Calculated properties

Al(Me-amd)(C2H5) adsorbed on Al/Cu-terminated θ-CuAl2(101), Me-amd: N,N'-dimethylacetamidinate | rev-vdW-DF2 | shortest bond from adsorbate Al to surface Cu: 2.37 Å | shortest bond from adsorbate Al to surface Al: 2.91 Å | shortest bond from adsorbate N to surface Al: 2.07 Å | longest Al-C bond length within the adsorbate: 2.47 Å | longest C-C bond length within the adsorbate: 1.53 Å | longest Al-N bond length within the adsorbate: 2.07 Å